DFT results

| Compound | Case | Theory | Remark | Energy relative to AbC AbbA stacking [meV per unit cell] | Spacing of the atomic planes bounding the van der Waals gap [Å] |
|---|---|---|---|---|---|
| bilayer of GaSe-type GaInS2 (S-In-Ga-S from the bottom) on HfSe2 in AbC BccB stacking | sites lettered from the bottom, anions in capitals, strained to a common lattice | rev-vdW-DF2 | not checked against measurements; sensitive to the choice of valence shells | 16.03 | 3.101 |